Computed values

At the HSE06 level, MgFeGa4O8 in Cm, monoclinic shows a magnitude of the largest Fe magnetic moment within atomic spheres of 3.44 μ_B.